First-principles data

## CuAgNb2O6 (P21)
HSE results
remark: doubtful: it includes the strain energy of another functional's geometry
ΔH_mix relative to CuNbO3 (P21/c) and AgNbO3 (P21/c): 21.92 meV per atom